{"compound": "SrMn3Ge2", "space_group": "P63/mmc", "method": "r2SCAN", "⟨V_Bader⟩(Sr) [Å3]": 20.3, "⟨V_Bader⟩(Mn) [Å3]": 15.0, "⟨V_Bader⟩(Ge) [Å3]": 27.4}
{"compound": "Ti3BiH", "space_group": "Pm-3m, No. 221", "method": "r2SCAN", "⟨V_Bader⟩(Ti) [Å3]": 13.0, "⟨V_Bader⟩(Bi) [Å3]": 29.6, "⟨V_Bader⟩(H) [Å3]": 6.1}